Calculated properties

## Ti2Mo3Si3 (C2/c)
r2SCAN meta-GGA results
density of states within about 0.4 eV of the Fermi energy: 0.586 states/eV per atom